rev-vdW-DF2 run on SiHI(ads) on Mo3Si(110) with Si termination (remark: this method missed its lab check) finished: formation energy E_f with respect to gaseous SiH4, HI and H2 = -1.93 eV
r2SCAN run on interstitial H near the interface of Al2O3 on GaN(0001), 2.5 Å into the GaN from interface 1, the Ga face, (0001), of GaN against Al2O3, bonded to 1 N at charge +1, bonded to 2 Ga at charge -1, Fermi level at the VBM of GaN, against H2 molecules (remark: one site in one model; its depth differs with its charge; not checked against measurements) finished: formation energy (q = +1) = -0.78 eV
DD-PBE0 run on one absorbed water molecule (undissociated or split into a hydroxyl pair) in an amorphous oxide with cation ratio In:Ga:Zn = 1:4:1, at a site beside a void where it rests at charge 0 as a whole molecule, with O bonded to In at 2.24 Å, Fermi level at the conduction band minimum, against water vapour (remark: a learned potential made the glass; not checked against measurements, and a related check on crystals missed; without dispersion; one site in one model) finished: defect formation energy, q = 0 = -0.29 eV
DD-PBE0 run on an interstitial N2 molecule in amorphous In-Ga-Zn oxide (In:Ga:Zn = 1:1:2), at a site beside a void where it rests at charge 0 as an N2 molecule, with N bonded to no metal, and N bonded to no metal, Fermi level at the conduction band minimum, against N2 gas (remark: a learned potential made the glass; not checked against measurements; without dispersion; one site in one model) finished: defect formation energy, q = 0 = 0.96 eV